First-principles data

formula & space group & system & theory & remark & result \\
\hline
near-interfacial O_i defect in an a-Al2O3/a-InGaZn4O7 stack & - & 0.6 Å into the amorphous InGaZn4O7 from interface 2, bonded to 1 In + 1 O + 1 Zn at charge 0, bonded to 1 Al + 2 In + 1 Zn at charge -2 & HISS & one site in one model; not converged with the cell's size; the same calculation in HSE06 missed its lab check & effective correlation energy U (negative for negative-U behavior), charge state -1 -0.57 eV \\
bare Ru(0001) & - & Al atom (bonded to 2 C and Cl, and to 3 Ru of the surface) of intact adsorbed AlMe2Cl, coverage 0.99 per nm² & RPBE ΔSCF on r2SCAN+rVV10 geometries & not checked against measurements; at best metastable, as a reacted form is lower & Al 2p3/2 core-level shift with respect to Al bound to 2 C and Cl in gaseous dimethylaluminum chloride, after addition of the adsorbate-free surface work function -2.59 eV \\
amorphous InGaZnO4 (cooled at 3 K/ps) & - & Zn atom (bonded to 4 O; 3.36 Å from the defect) at an O vacancy holding two H (charge +2; as one H on metal and a hydroxyl; the missing O was bonded to 2 In and 1 Zn; nearest metals In at 2.1 Å, Zn at 2.1 Å, In at 2.2 Å, Ga at 2.9 Å and Zn at 3.4 Å) & r²SCAN & such values missed their lab check; a learned potential made the glass & ⁶⁷Zn NMR quadrupolar coupling parameter C_Q -27.2 MHz; electric-field-gradient (EFG) asymmetry η 0.82 \\
OH-terminated a-WO3 (4.1 OH/nm²) as a model for tungsten native oxide & - & reaction RuCp2 → Ru(C5H5)* + C5H5* (RuCp2 = bis(cyclopentadienyl)ruthenium), 1.46 nm² cell & optB88-vdW//r2SCAN+rVV10 & r2SCAN+rVV10 missed its lab check on barriers; from a constrained structure, not a true saddle; one patch of a glass that a learned potential made & E_a from the adsorbed state 3.55 eV; TS energy relative to separated reactants 2.42 eV \\
Cu & Fm-3m & step running along the [010] direction on the (100) facet, unreconstructed, one layer high, from the vicinal (401) surface with terraces 7.1 Å wide, for the Cu atom with 11 neighbours within 3.03 Å & GGA-PBEsol & - & displacement Δz from the ideal bulk site along the outward normal of the vicinal surface 0.04 Å; average change from bulk in the lengths of bonds to neighboring atoms -0.4 %; occupied d-band center relative to the Fermi level -2.82 eV \\
amorphous indium gallium zinc oxide with an atomic ratio of In:Ga:Zn = 5:1:3 & - & O atom (bonded to 1 Ga and 2 Zn at 1.82 to 1.95 Å), defect-free, quenched sample 1 & LAK on r2SCAN geometries & such values missed their lab check; a learned potential made the glass & ¹⁷O NMR quadrupolar coupling parameter C_Q 4.20 MHz \\
4H-SiC & P63mc & Pt on Si's site, on the hexagonal site of Si, net spin 3 μB at charge -1 and 2 μB at charge -2 & r²SCAN & such barriers missed their lab check, and real ones can be far lower & classical electron capture barrier at charge -1 from the configuration coordinate diagram 0.00 eV; E_b (Marcus), electron capture, q = -1 0.00 eV \\
amorphous SiO2 with 4.1×10¹⁴ OH/cm² & - & reaction [C4H9O3P]H* + Mo(NtBu)2(NMe2)2 → [C4H9O3P]Mo(NtBu)2(NMe2)* + HNMe2 (Mo(NtBu)2(NMe2)2 = bis(tert-butylimido)bis(dimethylamido)molybdenum) at a full inhibitor layer of butylphosphonic acid (bound by BuPO3H2 + OH* → PC4H10O3* + H2O; 3.4 per nm²), less one molecule per cell,, 1.45 nm² cell & HSE06-D3(BJ)//r2SCAN+rVV10 & not checked against measurements; a chelated product may be lower; one patch of a glass that a learned potential made; the slab has a lower form & energy change of reaction from isolated reactants to adsorbed products -1.82 eV; energy of the separated products relative to the separated reactants -0.63 eV \\
diamond cubic Si & Fd-3m & carbon interstitial defect paired with carbon on a lattice site, charge 0, spin 1, about D2d symmetry, nucleus: Si with 4 Si at 2.35 Å, 5.49 Å from the atom with the most spin, mean of 8 alike & HSE & - & local spin population from Voronoi analysis 0.012 electrons; s contribution to the site's PAW-sphere spin magnetisation 0.001 electrons; p-projected spin magnetization within the atom's PAW sphere 0.003 electrons \\
pristine rhodium (111) substrate & - & surface Rh atom (bonded to 9 Rh, and to O of the adsorbate; level with the adsorbate-free surface's top heavy atom) beside intact adsorbed dicobalt hexacarbonyl tert-butylacetylene, coverage 1.01 per nm² & r2SCAN ΔSCF on r2SCAN+rVV10 geometries & its lab check passed, but had no case like this; at best metastable, as a reacted form is lower & Rh 3d5/2 core-electron binding energy (CEBE) from E_F on a scale anchored to one measured line 306.86 eV; Rh 3d5/2 binding energy shift relative to the substrate peak -0.36 eV; Rh 3d5/2 CLS in the initial-state approximation, relative to the substrate peak -0.41 eV; Rh 3d5/2 XPS shift due to final-state effects, measured from the substrate's own peak 0.05 eV \\
gas-phase reaction Al(NEtMe)3 → Al(NHMe)(NEtMe)2 + C2H4 & - & - & PBE0-D3(BJ) & - & modulus of the imaginary harmonic frequency of the transition structure 858 cm⁻¹; TS C-H bond distance (cleaving bond) 1.740 Å; TS N-C bond distance (cleaving bond) 1.563 Å; TS N-H bond distance (bond being made) 1.132 Å \\
diamond (C) & - & divacancy, in its lowest form at each charge & HSE & the spin is unsure & change in defect formation energy at -1.5% volumetric strain under hydrostatic deformation, charge state -1, Fermi level at the VBM -23 meV; change in defect formation energy at +1.5% volumetric strain under hydrostatic deformation, charge state -1, Fermi level at the VBM -1 meV; strain-induced change in formation energy of the defect in charge state -1 with the Fermi level at the valence band maximum, most favourable orientation, (001) biaxial strain of +2% -431 meV; ΔE_form (-1% strain, uniaxial stress ∥ [110], q = -1, E_F at VBM, most stable orientation) -126 meV; ΔE_form (+1% strain, uniaxial stress ∥ [110], q = -1, E_F at VBM, most stable orientation) -131 meV \\
the gas-phase dissociative electron attachment e⁻ + TeHPh → TeH + Ph⁻ & - & - & ωB97M-V//ωB97X-D3(BJ) & not checked against measurements & 0 K thermochemical limit for the reaction 1.52 eV \\
fcc Cu(111)/hcp Ru(0001) interface & - & listed from the bottom up, matched at 13:12 surface cells, strained by up to 1.4%, each crystal's close-packed rows turned from the last one's by 16° & r2SCAN + Landauer transport & this method missed its lab check; an idealized interface & resistance-area product 1.05 fΩ m²; mean electron reflectance for upward incidence from the lower Cu 49.6 %; mean probability of electron backscattering into the upper Ru for incidence from that side 67.7 %; G/A (Landauer) 0.5593 ×10¹⁵ S/m² \\
monoclinic β-Ga2O3 (C2/m) with 8.33% of the Ga atoms replaced by Zr (3.2×10²¹ cm⁻³) & - & periodic array of neutral dopants, site beside 6 O, at the undoped r2SCAN lattice, no spin-orbit coupling & r²SCAN & not checked against measurements & ε_F − ε_c for the undoped host with a jellium background at matched electron concentration 1.909 eV \\
gas-phase reaction As(nPr)3 → As(nPr)2 + nPr & - & - & a collision-limit estimate on PBE0-D3(BJ) & not checked against measurements & log₁₀ of the upper-bound high-pressure-limit rate coefficient in s⁻¹ at 200 °C -7.5; log₁₀ of the upper-bound high-pressure-limit rate coefficient in s⁻¹ at 300 °C -2.5; log₁₀ of the upper-bound high-pressure-limit rate coefficient in s⁻¹ at 400 °C 1.0 \\